Computed values

Ni(SO4)2 (R3) was studied in r2SCAN+U, where its saturation magnetic polarisation J_s equals 0.21 T.
CsRb2CrCl6 (P21/c) was studied in r2SCAN+U+rVV10, where its saturation magnetic polarisation J_s equals 0.11 T.
Within r2SCAN+U, Fe5Ti3O12 (P1) is found to have a saturation magnetic polarisation J_s of 0.22 T.
Within r2SCAN+U, Bi2V3(PO4)6 (P1) is found to have a saturation magnetic polarisation J_s of 0.076 T.
Within r²SCAN, Co3Rh3Pt2 (Pmmm) is found to have a saturation magnetic polarisation J_s of 1.00 T and a P(E_F) of -24 %.
Within r2SCAN+rVV10, C4H5EuN2O7S (P21/c) is found to have a saturation magnetic polarisation J_s of 0.33 T and a P(E_F) of 72 %.
Within r²SCAN, La2CoNi3Si4 (P-4m2) is found to have a saturation magnetic polarisation J_s of 0.12 T and a P(E_F) of 1 %.
K2LiCdF6 (Fm-3m) was studied in r²SCAN, where its saturation magnetic polarisation J_s equals 0.083 T and its P(E_F) equals -100 %.